| formula | space group | method | avg. distance from Ti to its 9 NNs [Å] |
|---|---|---|---|
| Ti2CdAu | P21/m | r2SCAN | 2.857 |